r2SCAN on HSE06 geometries predicts that Hf-site Mo (MoHf) in monoclinic hafnium dioxide in #14 (charge -2, spin 1, about C1 symmetry) (remark: this charge is never the stable one) has an integrated spin density summed over all Hf sites of -0.10 electrons, an integrated spin density summed over all Mo sites of 1.82 electrons and an integrated spin density summed over all O sites of 0.28 electrons.

PBEsol on HSE06 geometries gives a defect pair of an O vacancy and O-site N (VO–NO) in hafnium zirconate in #7 (polar orthorhombic phase, Hf and Zr in alternate (001) planes, charge 0, spin 1/2, on the O site with 1 Hf and 2 Zr at a mean 2.11 Å and the O site with 2 Hf and 2 Zr at a mean 2.19 Å, about C1 symmetry) an integrated spin density summed over all Hf sites of 0.20 electrons, an integrated spin density summed over all N sites of 0.06 electrons, an integrated spin density summed over all O sites of 0.30 electrons and an integrated spin density summed over all Zr sites of 0.45 electrons.

DD-PBE0 on HSE06 geometries gives O-site N (NO) in zircon-type hafnium orthosilicate (charge +2, spin 1/2, about C1 symmetry) (remark: a lower, rearranged state exists) an integrated spin density summed over all Hf sites of 0.00 electrons, an integrated spin density summed over all N sites of 0.81 electrons, an integrated spin density summed over all O sites of 0.18 electrons and an integrated spin density summed over all Si sites of 0.01 electrons.